First-principles data

Crystal  Symmetry  Theory  Result
YAg4  I4/m  LDA  density 9.65 g/cm³; states at Fermi level 0.34 per eV per atom
YRh3Si2  Imma  r²SCAN+rVV10  highest plasma frequency 3.82 eV; ratio of the highest to the middle plasma frequency 2.0